Calculated properties

Within PBEsol on HSE06 geometries, Fe on Ga's site next to Zn on Ga's site in wurtzite GaN (P63mc) (charge 0, spin 2, about C1 symmetry, nucleus: Ga with 4 N at 1.94 to 1.99 Å, 3.19 Å from the atom with the most spin) (remark: the isotropic part lacks core polarization) is found to have an isotropic hyperfine parameter a(⁶⁹Ga) of 11.2 MHz and an axial hyperfine coupling constant b of ⁶⁹Ga (with A∥ = a + 2b) of 0.82 MHz.